orthorhombic Mo3Nb2Ti in Cmmm, No. 65; DFT-r2SCAN; density of states within about 0.4 eV of the Fermi energy: 1.029 states/eV per atom
hexagonal LiNaB2C2 in P-6m2, No. 187, m/n superlattice, m = 2, n = 2; DFT-PBEsol; ΘD (elastic): 1137 K
tetragonal Ni2ZrSi2 in I4/mmm, No. 139; SevenNet-l3i5 (machine-learned potential); E_form: -0.8 eV atom⁻¹
tetragonal Zn4S2SeTe in I-4, No. 82; SevenNet-0 (machine-learned potential); modulus of rigidity (Hill average): 19.09 GPa; Hill-averaged Young's modulus: 51.58 GPa; second-order elastic constant C11: 73.66 GPa; second-order elastic constant C12: 50.23 GPa; second-order elastic constant C13: 49.98 GPa; second-order elastic constant C33: 72.05 GPa